Calculated properties

Al5Ni4 in #2 by DFT (r2SCAN) → density ρ 5.534 g/cc, avg. NN distance rNN 2.409 Å, unit-cell parameter a 4.123 Å, unit cell dimension b 4.630 Å, unit-cell parameter c 6.347 Å, ⟨dNN⟩ (Ni site, 12-fold coordination) 2.616 Å
MgFeHf2 in #123 by DFT (PBEsol) → density ρ 9.785 g/cc, avg. NN distance rNN 2.728 Å, unit-cell parameter a 2.976 Å, unit-cell parameter c 8.373 Å, ⟨dNN⟩ (Mg site, 12-fold coordination) 3.214 Å
Ca2BiTaO6 in Amm2 by DFT (r2SCAN) → density ρ 4.442 g/cc, avg. NN distance rNN 2.008 Å, unit-cell parameter a 7.444 Å, unit cell dimension b 5.979 Å, unit-cell parameter c 9.510 Å, ⟨dNN⟩ (Ca site, 11-fold coordination) 3.121 Å
BiCs4PO5 in #8 by DFT (r2SCAN) → density ρ 4.941 g/cc, avg. NN distance rNN 2.239 Å, unit-cell parameter a 10.54 Å, unit cell dimension b 6.902 Å, unit-cell parameter c 8.026 Å, cell angle beta (conventional cell) 101.2 °
TiAlAgO4 in #82 by DFT (r2SCAN) → density ρ 3.868 g/cc, avg. NN distance rNN 1.844 Å, unit-cell parameter a 5.053 Å, unit-cell parameter c 24.89 Å, ⟨dNN⟩ (Ti site, 4-fold coordination) 1.822 Å
Hf2BaSrO6 in #123 by DFT (r2SCAN) → density ρ 7.965 g/cc, avg. NN distance rNN 2.229 Å, unit-cell parameter a 4.134 Å, unit-cell parameter c 8.268 Å, ⟨dNN⟩ (Ba site, 12-fold coordination) 2.948 Å
SnNi5P in #123 by DFT (r2SCAN) → density ρ 8.662 g/cc, avg. NN distance rNN 2.334 Å, unit-cell parameter a 3.666 Å, unit-cell parameter c 6.321 Å, ⟨dNN⟩ (Sn site, 12-fold coordination) 2.619 Å
MnScCsCl6 in #149 by hybrid DFT (HSE06) → density ρ 2.504 g/cc, avg. NN distance rNN 2.618 Å, unit-cell parameter a 6.614 Å, unit-cell parameter c 7.799 Å, ⟨dNN⟩ (Cl site, 2-fold coordination) 2.526 Å
SnPdMgLi in #129 by DFT (r2SCAN) → density ρ 6.199 g/cc, avg. NN distance rNN 2.767 Å
OsCoBa2O6 in #225 by DFT (PBEsol) (remark: not the ground state) → density ρ 8.152 g/cc, avg. NN distance rNN 2.120 Å, unit-cell parameter a 7.963 Å, ⟨dNN⟩ (Ba site, 12-fold coordination) 2.816 Å
TlMoF6 in #225 by DFT (r2SCAN) → density ρ 3.378 g/cc, avg. NN distance rNN 2.004 Å, unit-cell parameter a 9.339 Å, ⟨dNN⟩ (Tl site, 6-fold coordination) 2.776 Å
Rh2B3 in #194 by DFT (r2SCAN) → density ρ 8.117 g/cc, avg. NN distance rNN 2.073 Å, unit-cell parameter a 3.028 Å, unit-cell parameter c 12.28 Å, ⟨dNN⟩ (Rh site, 7-fold coordination) 2.186 Å
Co2O in #162 by DFT (r2SCAN) → density ρ 7.023 g/cc, avg. NN distance rNN 2.027 Å, unit-cell parameter a 4.766 Å, unit-cell parameter c 4.827 Å, ⟨dNN⟩ (O site, 6-fold coordination) 2.042 Å
Cu3PdMg2 in #166 by DFT (r2SCAN) → density ρ 6.507 g/cc, avg. NN distance rNN 2.599 Å, unit-cell parameter a 4.867 Å, unit-cell parameter c 12.90 Å, ⟨dNN⟩ (Pd site, 6-fold coordination) 2.568 Å
Al4In2N5As in #156 by DFT (r2SCAN) → density ρ 4.861 g/cc, avg. NN distance rNN 1.960 Å, unit-cell parameter a 3.370 Å, unit-cell parameter c 16.76 Å, mean distance between the In site and its first-shell neighbors 2.128 Å
Ga2Ir2Fe2TiZr in #115 by DFT (r2SCAN) → density ρ 11.48 g/cc, avg. NN distance rNN 2.611 Å, unit-cell parameter a 4.287 Å, unit-cell parameter c 6.098 Å, ⟨dNN⟩ (Ga site, 8-fold coordination) 2.631 Å
PbGe2Cl6 in #12 by DFT (r2SCAN) → density ρ 3.047 g/cc, avg. NN distance rNN 2.405 Å, unit-cell parameter a 13.05 Å, unit cell dimension b 7.629 Å, unit-cell parameter c 6.502 Å, cell angle beta (conventional cell) 107.9 °
HgZn2Se2Te in #8 by hybrid DFT (HSE06) → density ρ 6.338 g/cc, avg. NN distance rNN 2.532 Å, unit-cell parameter a 13.99 Å, unit cell dimension b 4.238 Å, unit-cell parameter c 6.018 Å, cell angle beta (conventional cell) 115.1 °
YBaSe2Cl in #123 by hybrid DFT (HSE06) → density ρ 4.449 g/cc, avg. NN distance rNN 2.888 Å, unit-cell parameter a 5.513 Å, unit-cell parameter c 5.154 Å, ⟨dNN⟩ (Cl site, 2-fold coordination) 2.577 Å
MnScGe in #139 by DFT (r2SCAN) → density ρ 5.341 g/cc, avg. NN distance rNN 2.707 Å, unit-cell parameter a 3.907 Å, unit-cell parameter c 14.06 Å, closest interatomic contact involving manganese 2.657 Å
GaTlCa2N2 in #99 by DFT (r2SCAN) → density ρ 6.034 g/cc, avg. NN distance rNN 2.126 Å, unit-cell parameter a 3.647 Å, unit-cell parameter c 7.910 Å, mean distance between the Tl site and its first-shell neighbors 2.168 Å
CuAg8Sb3 in #156 by DFT (r2SCAN) → density ρ 9.025 g/cc, avg. NN distance rNN 2.849 Å, unit-cell parameter a 3.101 Å, unit-cell parameter c 28.54 Å, mean distance between the Sb site and its first-shell neighbors 3.087 Å
Mn3Sn2S3Se2 in #160 by DFT (PBEsol) → density ρ 4.317 g/cc, avg. NN distance rNN 2.452 Å, unit-cell parameter a 3.822 Å, unit-cell parameter c 59.88 Å, ⟨dNN⟩ (Mn site, 4-fold coordination) 2.400 Å
Ta5PbC3Ge3 in #156 by DFT (r2SCAN) → density ρ 10.34 g/cc, avg. NN distance rNN 2.277 Å, unit-cell parameter a 3.254 Å, unit-cell parameter c 23.92 Å, mean distance between the Ta site and its first-shell neighbors 2.038 Å
NbAlC2 in #123 by DFT (r2SCAN) → density ρ 5.682 g/cc, avg. NN distance rNN 2.190 Å, unit-cell parameter a 3.096 Å, unit-cell parameter c 4.386 Å, ⟨dNN⟩ (Al site, 6-fold coordination) 2.191 Å
Ta4MoFe3 in I4/mmm by DFT (PBEsol) → density ρ 14.15 g/cc, avg. NN distance rNN 2.652 Å, unit-cell parameter a 4.344 Å, unit-cell parameter c 24.56 Å, ⟨dNN⟩ (Mo site, 8-fold coordination) 2.680 Å
ThK4S4 in #12 by hybrid DFT (HSE06) → density ρ 2.853 g/cc, avg. NN distance rNN 2.927 Å, unit-cell parameter a 15.07 Å, unit cell dimension b 4.352 Å, unit-cell parameter c 10.75 Å, cell angle beta (conventional cell) 121.4 °
TiCoO3 in #62 by DFT (r2SCAN) → density ρ 5.198 g/cc, avg. NN distance rNN 1.968 Å, unit-cell parameter a 5.171 Å, unit cell dimension b 7.425 Å, unit-cell parameter c 5.153 Å, ⟨dNN⟩ (Co site, 4-fold coordination) 2.035 Å [measured: TiCoO3 (rhombohedral, R-3): density = 5 g/cm³ (298 K)]
Cd5Mg2S7 in #160 by DFT (r2SCAN) → density ρ 4.023 g/cc, avg. NN distance rNN 2.502 Å, unit-cell parameter a 4.114 Å, unit-cell parameter c 70.53 Å, ⟨dNN⟩ (S site, 4-fold coordination) 2.520 Å
HgLaSbS in #166 by DFT (r2SCAN) → density ρ 7.018 g/cc, avg. NN distance rNN 2.845 Å, unit-cell parameter a 4.750 Å, unit-cell parameter c 35.84 Å, ⟨dNN⟩ (Hg site, 4-fold coordination) 2.926 Å
VHfSe3Te in #6 by r2SCAN+rVV10 → density ρ 6.791 g/cc, avg. NN distance rNN 2.599 Å, unit-cell parameter a 6.317 Å, unit cell dimension b 3.636 Å, unit-cell parameter c 12.64 Å, cell angle beta (conventional cell) 90.35 °
AgLi4 in #87 by DFT (r2SCAN) → density ρ 2.662 g/cc, avg. NN distance rNN 2.814 Å, unit-cell parameter a 6.385 Å, unit-cell parameter c 4.150 Å, ⟨dNN⟩ (Li site, 12-fold coordination) 2.888 Å